Computed values

* monoclinic In2GaAlAsSb3 (Cm, No. 8): r2SCAN+SOC (remark: doubtful: it includes the strain energy of another functional's geometry) energy of mixing from Ga3AlAsSb3 and In3AlAsSb3 in the Cm structure -4.138 meV/atom